{"compound": "bare α-Al2O3(0001)", "system": "N atom (bonded to H, and to O and Al of the surface; donating an H bond to O) of intact adsorbed NH, coverage 0.73 per nm²", "method": "HSE06 ΔSCF on r2SCAN+rVV10 geometries", "remark": "less sure, as electrons probably drifted into a level that the hole pulls down", "core-level N 1s binding energy (from the vacuum level of the adsorbate-free surface, calibrated to one measured line) [eV]": 403.86}
{"compound": "α-cristobalite SiO2(101) with 4.9 single silanols per nm²", "system": "reaction O-H* + B(NMe2)3 → O-B(NMe2)2* + HNMe2 (first ligand exchange), 1.63 nm² cell", "method": "HSE06-D3(BJ)//r2SCAN+rVV10", "lowest unoccupied level of the slab (after the step, with any gaseous product gone, relative to vacuum) [eV]": -1.09}